| Compound | Space group | Case | Functional | Remark | Ionization potential [eV] |
|---|---|---|---|---|---|
| HgGeS | - | (11-20)-cut slab, about 9 Å thick | SOGGA | - | 4.80 |
| In2Ga6Se7S | Cm | sheet, 2 layers | HSE06+D3 | doubtful | 6.06 |
| ordered Cd0.25Zn0.75Se0.5Te0.5 | R3m, #160 | (11-20)-oriented surface, 4.2 Å film | r²SCAN+D4 | - | 5.80 |
| LiGaO2 | I-42d | (110) surface, 9.5 Å film | DFT-r2SCAN | - | 6.50 |
| Cr2TeO6 | - | (001) film, about 9 Å thick, with S for the outermost O | DFT (LDA) | - | 5.53 |
| BaCdOS | - | (11-20) film, about 8 Å thick (on the ordered crystal's own axes), with Sr for the outermost Ba | HISS+SOC | - | 6.03 |
| BaTeO4 | P2_1/c, #14 | (001)-oriented surface, 6.8 Å film | sX-LDA | - | 6.73 |
| scandium indium chromium fluoride (ScInCrF6) | C2, #5 | (100)-oriented surface, 8.7 Å film | DFT-HSE06 | - | 6.36 |
| lead cadmium tin sulfide (PbCdSn2S4) | Pm, #6 | 2D form, 2 layers | HISS | doubtful | 2.93 |
| ordered Hf0.5Zr0.5SSe | P2_1/m, #11 | 2D form, 4 layers | HSE06+D3 | - | 6.45 |
| ordered Mg0.25Zn0.75Se0.25Te0.75 | Cm, #8 | (010)-oriented surface, 4.3 Å film | DFT-PBEsol | - | 5.77 |
| SnGeSiO6 | P312 | (11-20) surface, 4.8 Å film | DFT-HSE06 | - | 8.89 |
| ordered Hg0.5Zn0.5S0.75Te0.25 | P3m1, #156 | (11-20)-oriented surface, 10.1 Å film | DFT-HSE06 | - | 5.45 |
| Ca3Al2O6 | I4/mmm | (101) surface, 7.2 Å film | DFT-r2SCAN | - | 5.27 |
| WSeTe | Pmmn | sheet, 1 layer | DFT-r2SCAN | - | 4.99 |
| Y2MnAsO8 | I-4m2, #119 | (100)-oriented surface, 3.5 Å film | DFT-PBEsol | - | 5.39 |
| In5NP2Sb2 | R3m, #160 | (11-20)-oriented surface, 4.2 Å film | HSEsol | doubtful: this k-mesh is coarse for a metal | 5.65 |
| Pb4Se3Te | P4/mmm | (110) surface, 12.4 Å film | DFT-HSE06 | - | 4.73 |
| HgZn4SeTe4 | R3m | (11-20) surface, 4.3 Å film | DFT-PBEsol | - | 5.39 |
| strontium cadmium antimonide (Sr2CdSb2) | Cmc2_1, #36 | (100)-oriented surface, 9.5 Å film | DFT-HSE06 | - | 4.07 |
| scandium gallium aluminum oxide (ScGa2AlO6) | C2/c, #15 | (001)-oriented surface, 10.3 Å film | DFT-PBEsol | - | 6.58 |
| NaSO2Br | P21/m | (010) surface, 8.2 Å film | DFT-r2SCAN | - | 7.08 |
| actinium platinum iodide (AcPtI) | - | 2D form | GAM | - | 4.62 |
| zinc tantalum oxide (ZnTa2O6) | Imm2, #44 | (100)-oriented surface, 11.3 Å film | DFT-HSE06 | - | 7.87 |